PtSnSe (space group Pca21) | hybrid DFT (HSE06) | calculated Eg: 0.7 eV
Cd3TeO6 (space group R3) | hybrid DFT (HSE06) | calculated Eg: 2.3 eV
LiMoN₂F₄ (space group I-4, #82) | DFT (r2SCAN) | calculated Eg: 0.0 eV
PaOF3 (space group C2/m) | r²SCAN+rVV10 | calculated Eg: 3.7 eV
TlLuF6 (space group Amm2) | optB86b-vdW | calculated Eg: 2.2 eV
vanadium(III) oxyfluoride (VOF) (space group Pmn2₁, #31) | r²SCANh | calculated Eg: 1.4 eV
Ruddlesden-Popper Ba2ZrO4 (space group I4/mmm) | r²SCANh | calculated Eg: 4.5 eV
Li2SiAs2 (space group Fdd2) | hybrid DFT (HSE06) | calculated Eg: 2.2 eV
Cs2PbHgF6 (space group Fm-3m) | an optimally tuned hybrid with spin-orbit coupling | calculated Eg: 5.0 eV
thallium indium diselenide (TlInSe₂) (space group P6₃/mmc, #194) | hybrid DFT (HSE06) | calculated Eg: 0.3 eV [expt.: TlInSe2 (I4/mcm): band gap 1.2 eV (indirect)]
LaMn2Pt3 (space group Cmmm) | DFT (r2SCAN) | calculated Eg: 0.0 eV
yttrium disulfide (YS₂) (space group P2₁/c, #14) | hybrid DFT (HSE06) | calculated Eg: 1.1 eV
copper monosulfide (CuS) (space group P4/nmm, #129) | r²SCAN+rVV10 | calculated Eg: 0.0 eV
iron dioxide (FeO₂) (space group P2/c, #13) | r²SCAN+U | calculated Eg: 0.5 eV
RhPb2 (space group I4/mcm) | DFT (r2SCAN) | calculated Eg: 0.0 eV [expt.: band gap 0 eV (C16, a metal, no gap)]
LiLaTiO₄ (space group I-4, #82) | DD-r²SCANH with spin-orbit coupling | calculated Eg: 6.8 eV
NaC₂N₃ (space group C2, #5) | DFT (r2SCAN) | calculated Eg: 2.8 eV
CsTlO₂ (space group R-3m, #166) | hybrid DFT (HSE06) | calculated Eg: 2.1 eV
Ag₂HgO₂ (space group P4₃2₁2, #96) | DFT (r2SCAN) | calculated Eg: 0.7 eV
Pt2HfIn (space group P63/mmc) | DFT (r2SCAN) | calculated Eg: 0.0 eV
NbTe₃Br₆ (space group P-1, #2) | hybrid DFT (HSE06) | calculated Eg: 0.0 eV
LiGdO2 (space group P21/c) | hybrid DFT (HSE06) | calculated Eg: 5.4 eV
antimony(III) oxyfluoride (SbOF) (space group Pnma, #62) | DFT (r2SCAN) | calculated Eg: 4.0 eV
Cs₂TlAlH₆ (space group C2/m, #12), spin polarisation off | DFT (r2SCAN) | calculated Eg: 0.3 eV